First-principles data

With r2SCAN with spin–orbit coupling, we obtain for intermetallic CaCoZn in No. 8 a magnetocrystalline anisotropy energy per unit volume of 0.047 MJ/m³ and a magnetic anisotropy energy (MAE) of 0.017 meV per magnetic atom.
With r2SCAN with spin–orbit coupling, we obtain for Sc5CoCu4 in P4/mmm a magnetocrystalline anisotropy energy per unit volume of -0.026 MJ/m³ and a magnetic anisotropy energy (MAE) of -0.027 meV per magnetic atom.
Calculations on Co2NiPt8 in C2/m with r2SCAN with spin–orbit coupling yield a magnetocrystalline anisotropy energy per unit volume of 3.04 MJ/m³, a magnetic anisotropy energy (MAE) of 0.99 meV per magnetic atom, a μ₀H_a of 14 T, a dimensionless magnetic hardness (κ) of 3.57 and a theoretical limit of the magnetic energy product (BH)_max of 59 kJ/m³.
Calculations on Pd2Pt in P-3m1 with r2SCAN with spin–orbit coupling yield a magnetocrystalline anisotropy energy per unit volume of 1.30 MJ/m³, a magnetic anisotropy energy (MAE) of 0.12 meV per magnetic atom, a μ₀H_a of 11 T, a dimensionless magnetic hardness (κ) of 4.36 and a theoretical limit of the magnetic energy product (BH)_max of 17 kJ/m³.
Calculations on intermetallic V₄FePt₅ in No. 123 with r2SCAN with spin–orbit coupling yield a magnetocrystalline anisotropy energy per unit volume of 0.22 MJ/m³ and a magnetic anisotropy energy (MAE) of 0.19 meV per magnetic atom.
Calculations on intermetallic Ta₂CrPt₉ in No. 123 with r2SCAN with spin–orbit coupling yield a magnetocrystalline anisotropy energy per unit volume of -1.49 MJ/m³ and a magnetic anisotropy energy (MAE) of -1.7 meV per magnetic atom.
With r2SCAN with spin–orbit coupling, we obtain for intermetallic MnPt₃ in No. 139 a magnetocrystalline anisotropy energy per unit volume of 7.02 MJ/m³ and a magnetic anisotropy energy (MAE) of 2.6 meV per magnetic atom.
With r2SCAN with spin–orbit coupling, we obtain for intermetallic Sc₂ZrFe in No. 63 a magnetocrystalline anisotropy energy per unit volume of 0.017 MJ/m³ and a magnetic anisotropy energy (MAE) of 0.0088 meV per magnetic atom.
Calculations on Y2CrPt9 in P4/mmm with r2SCAN with spin–orbit coupling yield a magnetocrystalline anisotropy energy per unit volume of 0.40 MJ/m³ and a magnetic anisotropy energy (MAE) of 0.49 meV per magnetic atom.
Calculations on the scandium iron silicide ScFe₃Si₂ in No. 191 with r2SCAN with spin–orbit coupling yield a magnetocrystalline anisotropy energy per unit volume of -0.52 MJ/m³ and a magnetic anisotropy energy (MAE) of -0.087 meV per magnetic atom.
With r2SCAN with spin–orbit coupling, we obtain for FePd3 in R-3m a magnetocrystalline anisotropy energy per unit volume of 0.12 MJ/m³ and a magnetic anisotropy energy (MAE) of 0.043 meV per magnetic atom.
With r2SCAN with spin–orbit coupling, we obtain for Cu3V4S8 in Cm a magnetocrystalline anisotropy energy per unit volume of 0.0081 MJ/m³ and a magnetic anisotropy energy (MAE) of 0.0032 meV per magnetic atom.
Calculations on the manganese palladium bismuth arsenide MnPd₇Bi₂As₂ in No. 139 with r2SCAN with spin–orbit coupling yield a magnetocrystalline anisotropy energy per unit volume of -0.11 MJ/m³ and a magnetic anisotropy energy (MAE) of -0.16 meV per magnetic atom.
Calculations on Ba2VH6 in Fm-3m with r2SCAN with spin–orbit coupling yield a magnetocrystalline anisotropy energy per unit volume of 0.023 MJ/m³ and a magnetic anisotropy energy (MAE) of 0.019 meV per magnetic atom.
With r2SCAN with spin–orbit coupling, we obtain for ZrTi2Te4 in C2/m a magnetocrystalline anisotropy energy per unit volume of 0.016 MJ/m³ and a magnetic anisotropy energy (MAE) of 0.0091 meV per magnetic atom.
With r2SCAN with spin–orbit coupling, we obtain for CoPt2 in Cm a magnetocrystalline anisotropy energy per unit volume of 2.49 MJ/m³, a magnetic anisotropy energy (MAE) of 0.66 meV per magnetic atom, a μ₀H_a of 8.1 T, a dimensionless magnetic hardness (κ) of 2.28 and a theoretical limit of the magnetic energy product (BH)_max of 120 kJ/m³.
Calculations on intermetallic Ti₈MnPd₃ in No. 123 with r2SCAN with spin–orbit coupling yield a magnetocrystalline anisotropy energy per unit volume of -0.015 MJ/m³ and a magnetic anisotropy energy (MAE) of -0.017 meV per magnetic atom.
With r2SCAN with spin–orbit coupling, we obtain for Hf2VPd9 in P4/mmm a magnetocrystalline anisotropy energy per unit volume of -0.039 MJ/m³ and a magnetic anisotropy energy (MAE) of -0.045 meV per magnetic atom.
Calculations on intermetallic MnFe₄Al₃ in No. 123 with r2SCAN with spin–orbit coupling yield a magnetocrystalline anisotropy energy per unit volume of -1.10 MJ/m³ and a magnetic anisotropy energy (MAE) of -0.14 meV per magnetic atom.
Calculations on ZrCoCuAl in F-43m with r2SCAN with spin–orbit coupling yield a magnetocrystalline anisotropy energy per unit volume of -0.19 MJ/m³ and a magnetic anisotropy energy (MAE) of -0.071 meV per magnetic atom.
Calculations on intermetallic Ni₁₄PtZn in No. 38 with r2SCAN with spin–orbit coupling yield a magnetocrystalline anisotropy energy per unit volume of 0.28 MJ/m³.
With r2SCAN with spin–orbit coupling, we obtain for Y5Ni19 in R-3m a magnetocrystalline anisotropy energy per unit volume of 0.045 MJ/m³ and a magnetic anisotropy energy (MAE) of 0.0051 meV per magnetic atom.
Calculations on Ti6VNi5 in P2/m with r2SCAN with spin–orbit coupling yield a magnetocrystalline anisotropy energy per unit volume of 0.0031 MJ/m³ and a magnetic anisotropy energy (MAE) of 0.0032 meV per magnetic atom.
With r2SCAN with spin–orbit coupling, we obtain for intermetallic FeNi₆Pt₂ in No. 12 a magnetocrystalline anisotropy energy per unit volume of 1.70 MJ/m³, a magnetic anisotropy energy (MAE) of 0.16 meV per magnetic atom, a μ₀H_a of 4.8 T, a dimensionless magnetic hardness (κ) of 1.65 and a theoretical limit of the magnetic energy product (BH)_max of 157 kJ/m³.